DFT results

| Formula | Space group | Functional | Result |
|---|---|---|---|
| orthorhombic CaCl2·2H2O | Pbcn, #60 | r2SCAN+rVV10 | mean Bader basin volume (Ca) 12.8 Å³; mean Bader basin volume (O) 19.9 Å³; mean Bader basin volume (H) 2.1 Å³; mean Bader basin volume (Cl) 32.7 Å³ |
| triclinic C16H10BrF3N2O | P-1, #2 | r2SCAN+rVV10 | distance to the next valence band 0.00 eV |
| Ta2VW | Fm-3m | DFT-r2SCAN | reflectance (450 nm) 49 %; reflectance (550 nm) 49 %; reflectance (633 nm) 49 %; reflectance (650 nm) 50 % |
| tetragonal ScZr3In4 intermetallic | P4/mmm, #123 | DFT-r2SCAN | elastic constant (C11) 155 GPa; elastic constant (C12) 54.9 GPa; elastic constant (C13) 68.4 GPa; elastic constant (C33) 141 GPa; elastic constant (C44) 77.2 GPa; elastic constant (C66) 37.1 GPa |
| monoclinic C18H18O4S2 | C2, #5 | r2SCAN + SOC | r2SCAN gap with the coupling 2.67 eV |
| Zr6Ir7Ga16 | Fm-3m | DFT-r2SCAN | reflectance (450 nm) 55 %; reflectance (550 nm) 54 %; reflectance (633 nm) 50 %; reflectance (650 nm) 49 % |
| tetragonal Ti2NiIrCu2Ga2 | P-4m2, #115 | DFT-r2SCAN | resistivity times mean free path along worst axis 15.1 ×10⁻¹⁶ Ω m² |
| Pd4SnSe8 | F-43m | DFT-r2SCAN | electrons per atom (filled shells, Pd 4d) 8.8; band centre from the Fermi level (filled shells, Pd 4d) -3.79 eV; electrons per atom (filled shells, Sn 5s) 1.5; band centre from the Fermi level (filled shells, Sn 5s) -7.57 eV; electrons per atom (filled shells, Sn 5p) 2.0; electrons per atom (filled shells, Se 4p) 4.3 |
| MnSn2O6 | P42/mnm | r2SCAN+U | energy above hull 40 meV/atom; density 6.43 g/cm³; formation energy with spin-orbit coupling -1.883 eV/atom |
| Ca5Pt2 | C2/c | DFT-r2SCAN | mean Bader charge (Ca) 1.20 e; mean Bader charge (Pt) -2.99 e |
| monoclinic C7H4AgBrO3 | P2_1/c, #14 | r2SCAN + SOC | r2SCAN gap with the coupling 2.71 eV |
| monoclinic K2Cr(CO3)(PO4) | P2_1/m, #11 | r2SCAN+U | mean Bader basin volume (K) 18.3 Å³; mean Bader basin volume (Cr) 8.2 Å³; mean Bader basin volume (C) 3.4 Å³; mean Bader basin volume (P) 2.9 Å³; mean Bader basin volume (O) 15.8 Å³ |